First-principles data

CmGe26Si26P (R3m) by r2SCAN meta-GGA => E_form 0.04 eV per atom
Ba2BiInSeS4 (#36) by r²SCAN+rVV10 => E_form -1.51 eV per atom
W2MoGa intermetallic (#129) by r2SCAN meta-GGA => E_form -0.02 eV per atom
RhVO4 (rhodium vanadate) (#9) by r2SCAN meta-GGA => E_form -1.84 eV per atom
CoPdPt intermetallic (#156) by r2SCAN meta-GGA => E_form -0.05 eV per atom
GaCrS3 (P3c1) by r²SCAN+rVV10 => E_form -0.92 eV per atom
PbZnTeO6 (P321) by r2SCAN meta-GGA => E_form -1.20 eV per atom
uranium hafnium phosphide U4Hf5P10 (#12) by r2SCAN meta-GGA => E_form -1.32 eV per atom
titanium niobium gold carbide Ti3Nb2Au3C4 (#194) by DFT (PBEsol) => E_form -0.61 eV per atom
BiTa6O10(AsO4)5 (P-4) by r²SCAN+rVV10 => E_form -2.17 eV per atom
Sc3AsS3 (#214) by r2SCAN meta-GGA => E_form -2.01 eV per atom
TiSeS (#11) by r²SCAN+rVV10 => E_form -1.41 eV per atom
Li4MgGa2SnO8 (#12) by r2SCAN meta-GGA => E_form -2.21 eV per atom
Mg3CdV4F16 (Imm2) by r²SCAN+U => E_form -3.24 eV per atom
Cs2Sc2Te3S (#156) by r²SCAN+rVV10 => E_form -1.58 eV per atom
perovskite-type CdVO3 by r2SCAN meta-GGA => E_form -2.08 eV per atom